First-principles data

crystal  case  functional  remark  energy as a hydroxyl beside two trapped electrons less that as a hydride (charge -1) [eV]
interstitial H in amorphous In-Ga-Zn oxide (In:Ga:Zn = 1:1:4)  mean over sites  DD-PBE0  a learned potential made the glass; not checked against measurements; some of its traps are shallow in r2SCAN, and may ionise in a larger cell  -0.43
interstitial H in amorphous InGaZnO4 of low density (4.75 g/cm³)  mean over sites  DD-PBE0  a learned potential made the glass; not checked against measurements; some of its traps are shallow in r2SCAN, and may ionise in a larger cell  -0.46